DFT results

Formula  Space group  System  Theory  Formation energy [eV]
Nb2ZrN3  P-6m2  neutral N vacancy defect (site 2 of 3), 48-atom cell, from the pure elements  DFT-PBEsol  3.09
Na6OTe2  P-3m1  neutral Te self-interstitial, 27-atom cell, from the pure elements  DFT-r2SCAN  1.24